(101) surface of α-cristobalite SiO2 with 4.9 Q³ silanols/nm², band of the Si-O stretch of OH bonded to Si (mixed with the motion of the slab's own bonds; the higher in wavenumber of 2 such; 2 modes per cell) at the reacting site after the step O-H* + SiMe2(NMe2)2 → O-SiMe(NMe2)2* + CH4, 1.6 nm² cell
functional: GGA-PBEsol
remark: the product may have lower forms
mean length of the stretching bonds: 1.628 Å